DFT results

gaseous Si(SiH3)Cl2⁺, singlet, cation of: dichloro(silyl)silicon by ωB97X-D3(BJ) -> E_ZPE 0.797 eV, maximum harmonic wavenumber ν̃_max 2332 cm^-1
gaseous SnH3(SiMe3)⁻, doublet, anion of: trihydrido(trimethylsilyl)tin by ωB97X-D3(BJ) (remark: the ion is at best metastable) -> E_ZPE 3.469 eV
gaseous Ir(CO)(CNMe)⁺, singlet, cation of: carbonyl(methyl isocyanide)iridium by ωB97X-D3(BJ) (remark: a ground state's spin is unsure; the ion may have a lower form) -> E_ZPE 1.556 eV
gaseous AlF3⁻, doublet, anion of: aluminium trifluoride by ωB97X-D3(BJ) -> E_ZPE 0.178 eV
gaseous MnOF⁻, sextet, anion of: fluorooxomanganese by ωB97X-D3(BJ) -> E_ZPE 0.096 eV
gaseous Ge(SiH3)4⁺, doublet, cation of: tetrakis(silyl)germane by ωB97X-D3(BJ) -> E_ZPE 2.762 eV
gaseous BMe(OH)2, name: dihydroxy(methyl)borane by ωB97X-D3(BJ) -> E_ZPE 1.938 eV
gaseous Si(O)MeCl⁺, doublet, cation of: chloro(methyl)oxosilicon by ωB97X-D3(BJ) -> E_ZPE 1.127 eV, lowest vibrational frequency in the harmonic approximation 73 cm^-1, maximum harmonic wavenumber ν̃_max 3167 cm^-1
gaseous AsCl2(SH)⁺, doublet, cation of: dichloro(sulfanyl)arsine by ωB97X-D3(BJ) -> E_ZPE 0.349 eV, lowest vibrational frequency in the harmonic approximation 131 cm^-1, maximum harmonic wavenumber ν̃_max 2701 cm^-1
gaseous AlMe(SiH3)⁻, singlet, anion of: methyl(silyl)aluminium by ωB97X-D3(BJ) -> E_ZPE 1.556 eV
gaseous TaF2Cl2⁻, singlet, anion of: dichlorodifluorotantalum by ωB97X-D3(BJ) -> E_ZPE 0.157 eV, lowest vibrational frequency in the harmonic approximation 35 cm^-1, maximum harmonic wavenumber ν̃_max 622 cm^-1
gaseous Ga(iPr)3⁺, doublet, cation of: triisopropylgallium by ωB97X-D3(BJ) -> E_ZPE 7.603 eV
gaseous SiO2⁻, doublet, anion of: silicon dioxide by ωB97X-D3(BJ) -> E_ZPE 0.157 eV
gaseous Zn(NEt2)⁺, triplet, cation of: (diethylamido)zinc by ωB97X-D3(BJ) (remark: the ion is at best metastable) -> E_ZPE 3.730 eV
gaseous MoO2Cl, name: chlorodioxomolybdenum by ωB97X-D3(BJ) -> E_ZPE 0.198 eV
gaseous Si(O)H⁺, singlet, rearranged, cation of: hydridooxosilicon by ωB97X-D3(BJ) -> E_ZPE 0.358 eV
gaseous TeEtCl, name: chloro(ethyl)tellurium by ωB97X-D3(BJ) -> E_ZPE 1.826 eV
gaseous Y(SH)3⁻, doublet, anion of: tris(sulfanyl)yttrium by ωB97X-D3(BJ) -> E_ZPE 0.666 eV, lowest vibrational frequency in the harmonic approximation 58 cm^-1, maximum harmonic wavenumber ν̃_max 2720 cm^-1
gaseous AlH3(C2H4), name: (ethylene)trihydridoaluminium by ωB97X-D3(BJ) -> E_ZPE 2.014 eV
gaseous S(O)H, name: hydridooxosulfur by ωB97X-D3(BJ) -> E_ZPE 0.291 eV
gaseous WO2(OH)⁺, singlet, cation of: hydroxodioxotungsten by ωB97X-D3(BJ) -> E_ZPE 0.528 eV, lowest vibrational frequency in the harmonic approximation 133 cm^-1, maximum harmonic wavenumber ν̃_max 3824 cm^-1
gaseous Cu(acac)(N2), name: (acetylacetonato)(dinitrogen)copper by ωB97X-D3(BJ) -> E_ZPE 3.288 eV
gaseous Nb(OMe)⁺, quartet, cation of: methoxoniobium by ωB97X-D3(BJ) -> E_ZPE 1.136 eV, lowest vibrational frequency in the harmonic approximation 165 cm^-1, maximum harmonic wavenumber ν̃_max 3200 cm^-1
gaseous ScCl3(AsH3), name: (arsine)trichloroscandium by ωB97X-D3(BJ) -> E_ZPE 0.784 eV, lowest vibrational frequency in the harmonic approximation 32 cm^-1, maximum harmonic wavenumber ν̃_max 2363 cm^-1